DFT results

vacant O site in low-density amorphous InGaZnO$_4$ (mass density 4.75 g/cm³), model 7 (168 atoms/cell), Fermi level at E$_C$, reservoir ½O$_2$ by HISS (remark: a learned potential made the glass; not checked against measurements) -> formation energy at the most stable site (charge +2) 4.01 eV, formation energy at the most stable site (charge 0) 3.01 eV
beta-Si3N4 in P63/m, C on N's site next to interstitial O, charge 0, spin 1/2, on the N site with 3 Si at a mean 1.74 Å, about Cs symmetry, nucleus: Si with 3 N at 1.71 to 1.74 Å and 1 C at 1.85 Å, 2.4 Å from the atom with the most spin by PBEsol on HSE06 geometries -> net spin on the atom (in its Voronoi cell) 0.004 electrons
Cl loss from Ta(NH)Cl$_2$* to give Ta(NH)Cl* and Cl* on the N-terminated (10$\bar{1}$1) facet of epsilon-TaN by rev-vdW-DF2 (remark: this method puts whole depositions too far uphill) -> reaction energy (each species adsorbed separately) -0.12 eV
(2×1)-reconstructed Ge(100) surface with each dimer atom capped by a single H, ordered monolayer of the alkyne C12H5F17 (Ge-H* + R-C≡CH → Ge-CH=CHR*, R = 1H,1H,2H,2H-perfluorodecyl), surface density 3.13 molecules per nm², 2 in each cell by rev-vdW-DF2 (remark: this kind of calculation missed its lab check; such tilts were far too large) -> mean tilt of the tails from the surface normal 42.5 degrees
the gas-phase ion-pair formation e⁻ + SnF(NH2) → Sn(NH2)⁺ + F⁻ + e⁻ by CCSD(T)//ωB97X-D3(BJ) (remark: not checked against measurements) -> thermochemical threshold energy at 0 K 8.52 eV
zincblende gallium monoarsenide in F$\bar{4}$3m, boron–oxygen complex ($\mathrm{B_{Ga}}$–$\mathrm{O_{As}}$), charge-state-specific ground-state geometry by DD-r2SCAN -> transition level above valence band (+1/-1) 0.63 eV, pressure coefficient of the transition level's height above the valence band (+1/-1) -60 meV/GPa, pressure coefficient of the transition level's depth below the conduction band (+1/-1) 174 meV/GPa
Co native oxide surface model: wurtzite CoO(0001), 5.7 OH/nm², all bridging, HfCl4 adsorbed on a full inhibitor layer of butanethiol (bound by BuSH + OH* → C4H9S* + H2O; 5.7 per nm²), less one molecule per cell,, 1.40 nm² of surface per supercell by r2SCAN+rVV10 -> shortest distance from the molecule's Cl to the surface's Co 2.38 Å, shortest distance from the molecule's Hf to the surface's O 2.02 Å, height of the precursor's Hf above the undisturbed layer's top heavy atom -3.3 Å, net Bader charge of the adsorbed molecule -0.10 e
interstitial C at the Σ11 (113)[1-10] symmetric tilt grain boundary in L12 Al3Sc, 1.81 solute atoms per nm² by LAK + Landauer transport (remark: the same calculation in r2SCAN missed its lab check on pure metals' clean boundaries; may not be converged) -> specific resistance added to the clean boundary's 0.25 fΩ m², specific resistance 2.03 fΩ m², mean electron reflection probability 53.7 %, Landauer conductance per area 0.2645 ×10¹⁵ S/m²
CH$_2$NH(ads) → CH$_2$N(ads) + H(ads) on Ni-terminated δ-Ni$_2$Si(100) (axes b < a < c) by optB88-vdW//rev-vdW-DF2 (remark: the same calculation in rev-vdW-DF2 missed its lab check) -> activation barrier from the adsorbed reactant 1.29 eV, energy of the transition state relative to the gas-phase reactant -0.19 eV
process NH$_3$ + Si(OH)$_2$(OSiH$_3$)$_2$ → Si(OH)$_2$(NH$_2$)(OSiH$_3$) + SiH$_3$(OH) in the aqueous phase, 1 M undissociated species in pure water, implicit solvent only by PBE0-D3(BJ)/SMD//B3LYP-D4 (remark: checked against only a few measurements) -> Gibbs energy of reaction at 25 °C 48.8 kJ/mol
clean (110) surface of molybdenum, reaction C6H17N2Si* + H2O → SiMe2(NMe2)2 + OH* at a full inhibitor layer of bis(dimethylamino)dimethylsilane (bound by SiMe2(NMe2)2 → SiC6H17N2* + ½ H2; 2.0 per nm²), 1.54 nm² of surface per supercell by optB88-vdW//r2SCAN+rVV10 (remark: r2SCAN+rVV10 missed its lab check on layers' densities and losses; includes a rearrangement of the surface) -> activation barrier (from the adsorbed state) 0.55 eV
amorphous multicomponent oxide with In, Ga and Zn cations in a mole ratio of 2:1:1, Zn atom (neighbours O at 1.92, 1.94 and 2.04 Å; nearest metal Ga at 2.62 Å; 4.61 Å from the defect) at an O vacancy holding one H (charge 0; as H on metal; the missing O was bonded to 3 In and 1 Ga; nearest metals In at 1.8 Å, In at 2.4 Å, Ga at 2.5 Å, In at 3.5 Å and In at 3.6 Å) by LAK on r2SCAN geometries (remark: a learned potential made the glass; this form is never the stable one in HSE06) -> net s spin on the atom (in its PAW sphere) 0.062 electrons, net p spin on the atom (in its PAW sphere) 0.072 electrons, net d spin on the atom (in its PAW sphere) 0.008 electrons
bare W(110), WCl5 adsorbed on a full inhibitor layer of bis(dimethylamino)dimethylsilane (bound by SiMe2(NMe2)2 → SiC4H12N* + C2H6N*; 1.3 per nm²), 1.48 nm² cell by optB88-vdW//r2SCAN+rVV10 (remark: not checked against measurements; it binds more strongly between the inhibitors; the adsorbed precursor is ionized, so this holds only at about one per cell) -> molecular adsorption energy (negative if bound) -1.39 eV
Zn(Me-amd) adsorbed on Ru(0001), Me-amd: N,N'-dimethylacetamidinate by rev-vdW-DF2 (remark: this method missed its lab check; some starts fell apart, so it may be short-lived) -> formation energy (against Zn(s), CH4(g), NH3(g) and H2(g)) 2.41 eV
the aqueous cleavage of the Si-O bond of Si(OH)3-OSiF3 (a cluster model of SiO2) by acid hydrolysis with H3O⁺, 3 further explicit waters, etchant at 1 mol/L, associative path by ωB97M-V/SMD//B3LYP-D4 (remark: this method missed its lab check; probably too high, as the hydronium must stay beside the bond) -> electronic energy of the reactant complex relative to the separated reactants -41.2 kJ/mol, electronic energy of the first transition state relative to the separated reactants (Si-O forms) -14.0 kJ/mol, electronic energy of the intermediate relative to the separated reactants (adduct) -20.5 kJ/mol, electronic energy of the second transition state relative to the separated reactants (Si-O breaks and H transfer) 24.4 kJ/mol, electronic energy of the product complex relative to the separated reactants -21.7 kJ/mol
amorphous SiO2 with 4.1 OH per nm², etch step (*O)2Si(OH)2 + H2O(g) + H2O(g) → (*O)Si(OH)3 + *OH + H2O(g) (H2O breaking the Si-O back bond, with a second H2O as the proton's relay), at a site where one Si atom starts bonded to O at 1.60, O at 1.63, O at 1.64, O at 1.64 Å, 1.45 nm² cell by transition-state theory on ωB97M-V//r2SCAN+rVV10 (remark: r2SCAN+rVV10 missed its lab check on barriers; a higher saddle may lie on the way; one patch of a glass that a learned potential made; one site of one small amorphous model; the surface is metastable, as it has a lower form) -> log10 of the rate constant of crossing the barrier in s⁻¹ (from the adsorbed state, 25 °C) -10.3, log10 of the rate constant of crossing the barrier in s⁻¹ (from the adsorbed state, 250 °C) -1.7, log10 of the rate constant of crossing the barrier in s⁻¹ (from the adsorbed state, 600 °C) 2.7
wurtzite AlN with Ca on 16.7% of the cation sites and Zr on 16.7% of the cation sites, stress-free, one quasi-random Al32Ca8Zr8N48 cell by r2SCAN meta-GGA -> static permittivity perpendicular to c (at fixed strain) 10.25, static permittivity along c (at fixed strain) 13.72
gaseous OsMe3, name: trimethylosmium by ωB97M-V//ωB97X-D3(BJ) (remark: not checked against measurements) -> vertical ionization energy 7.25 eV, adiabatic ionization energy 7.15 eV, vertical electron affinity 0.63 eV, adiabatic electron affinity 0.72 eV, anion vertical detachment energy 0.69 eV
Al-substituted wurtzite Zn$_{0.67}$Mg$_{0.33}$O (cation-site fraction 8.33%) with compensating cation vacancies (cation-site fraction 4.17%), fully relaxed, single Zn$_{26}$Mg$_{16}$Al$_4$O$_{48}$ SQS, single domain by r2SCAN meta-GGA (remark: the same calculation in r2SCAN+rVV10 missed its lab check) -> piezoelectric constant d33 21.6 pm/V, piezoelectric constant d31 -8.8 pm/V, piezoelectric constant d15 -10.2 pm/V, piezoelectric constant d33,f of a clamped film (along c) 10.56 pm/V
a-In-Ga-O (cation ratio In:Ga = 1:5), In atom (bonded to 5 O; 3.91 Å from the defect) at an O vacancy (charge 0; the missing O was bonded to 3 Ga; nearest metals Ga at 1.4 Å, Ga at 1.5 Å, Ga at 2.3 Å, Ga at 2.7 Å and Ga at 3.4 Å) by HSE06 on r2SCAN geometries (remark: such values missed their lab check, which had only other elements; a learned potential made the glass; includes a lasting rearrangement of the glass) -> quadrupole coupling C_Q of ¹¹⁵In -323 MHz
S adatom on amorphous Al$_2$O$_3$ with 7.2 OH/nm², θ = 0.90 nm⁻² by r2SCAN+rVV10 (remark: one small patch, and a learned potential made the glass; the surface is metastable, as it has a lower form; at best metastable, as a reacted form is lower in r2SCAN+rVV10) -> shortest bond from adsorbate S to surface O 1.80 Å, shortest hydrogen bond (O-H···S, from the surface's H to the acceptor) 2.10 Å
gas-phase dissociation OsMe2⁻ → OsMe + CH3⁻ by ωB97M-V//ωB97X-D3(BJ) (remark: not checked against measurements) -> dissociation energy at 0 K 3.78 eV
gaseous [(AlI3)2]⁻, doublet, rearranged, anion of: aluminium triiodide dimer by ωB97X-D3(BJ) -> Hirshfeld charge on each Al atom 0.14 e, Hirshfeld charge on each I atom -0.21 e, Hirshfeld spin population on each Al atom 0.28, Hirshfeld spin population on each I atom 0.07
monoclinic HfO2 in P21/c, interstitial H next to interstitial O, in its lowest form at each charge by HSE06 hybrid DFT (remark: the pair may not be bound; the supercell may bias an open shell's anisotropy; not checked against measurements) -> transition level above the valence band top at a hydrostatic volume change of -1.5% (+2/+1) 0.490 eV, transition level above the valence band top at a hydrostatic volume change of +1.5% (+2/+1) 0.699 eV, transition level above the valence band top at -2% biaxial strain in the (001) plane (+2/+1) 0.574 eV, transition level above the valence band top at +2% biaxial strain in the (001) plane (+2/+1) 0.679 eV, transition level above the valence band top at -1% strain under uniaxial stress along [100] (+2/+1) 0.565 eV, transition level above the valence band top at +1% strain under uniaxial stress along [100] (+2/+1) 0.622 eV
a free-standing (111) film of 3 cation layers cut from cubic P-43m ZrO2, bare, held to its symmetry by HSE06 on r2SCAN+rVV10 geometries (remark: not checked against measurements; keeps its phase only while its symmetry is held; the k-mesh can miss a band edge) -> ionisation energy (face with the higher vacuum level) 7.75 eV, ionisation energy (face with the lower vacuum level) 7.70 eV, electron affinity (face with the higher vacuum level) 2.41 eV, electron affinity (face with the lower vacuum level) 2.36 eV, calculated band gap (counting any surface states) 5.3 eV
WSi$_2$ (tungsten silicide) in I4/mmm, off-center B on the W site by DFT (PBEsol) (remark: not checked against measurements) -> formation energy relative to that of B's most stable site (extreme W-rich limit, where a native defect costs no energy) 7.79 eV, formation energy relative to that of B's most stable site (extreme Si-rich limit, where a native defect costs no energy) 0.00 eV, formation energy relative to that of B's most stable site (chemical potentials midway between their two extremes) 3.85 eV
cyclo-CH(Si)CHCHCHCH adsorbed on the Si/Ti-terminated Ti$_5$Si$_3$(0001) surface by rev-vdW-DF2 (remark: the program warned about an electronic state; some starts fell apart, so it may be short-lived) -> shortest bond from adsorbate Si to surface Si 2.33 Å, shortest bond from adsorbate Si to surface Ti 2.63 Å, shortest bond from adsorbate C to surface Ti 2.15 Å, shortest bond from adsorbate H to surface Ti 2.12 Å, Si-C bond length within the adsorbate 2.07 Å, longest C-C bond length within the adsorbate 1.50 Å
HfNiSi in Pnma, r2SCAN structure, axes b < a < c by r2SCAN meta-GGA -> ballistic conductance per area (across the (001) plane) 0.0632 ×10¹⁵ S/m², ballistic conductance per area (across the (100) plane) 0.0556 ×10¹⁵ S/m², ballistic conductance per area (across the (010) plane) 0.0745 ×10¹⁵ S/m², ballistic conductance per area (across the (110) plane) 0.0717 ×10¹⁵ S/m², ballistic conductance per area (across the (101) plane) 0.0630 ×10¹⁵ S/m², ballistic conductance per area (across the (011) plane) 0.0727 ×10¹⁵ S/m²
amorphous multicomponent oxide with In, Ga and Zn cations in a mole ratio of 1:3:6, O atom (bonded to 4 Zn; 3.36 Å from the defect) at an O vacancy holding two H (charge +2; as one H on metal and a hydroxyl; the missing O was bonded to 1 Ga and 3 Zn; nearest metals Ga at 1.7 Å, Zn at 2.0 Å, Zn at 2.1 Å, Zn at 2.4 Å and Ga at 3.3 Å) by HSE06 on r2SCAN geometries (remark: such values missed their lab check; a learned potential made the glass; includes a lasting rearrangement of the glass; the sign means little, as η is near 1) -> quadrupole coupling C_Q of ¹⁷O -1.71 MHz
bare Al(111), P atom (bonded to 3 H, and to Al of the surface) of intact adsorbed PH3, coverage 0.91 per nm² by r2SCAN on r2SCAN+rVV10 geometries -> Bader charge of P (ground state) 1.26 e, Bader charge of P (with the core hole, counting its charge) 0.06 e, adsorbate's gain of Bader electrons with the core hole (which overstates the charge transfer) 0.66
the reaction Ir(CH2CHCH2)3* + O* → Ir(CH2CHCH2)2* + CH2CH(CH2)O* on Ir(211) by r2SCAN+rVV10//rev-vdW-DF2 (remark: the same calculation in rev-vdW-DF2 missed its lab check; the path may rise further; a much lower path may exist; only an estimate, as no saddle converged; further bonds break past the saddle) -> activation barrier from the separately adsorbed reactants 6.07 eV
unsupported 4-cation-layer slab model of the rutile (P42/mnm) TiO$_2$ (110) surface, (2×1) surface cell of 38 Å², 1 NH$_3$ adsorbed per side by r2SCAN+rVV10 -> energy change from the bare film (per NH3 taken up, negative if favorable) -1.219 eV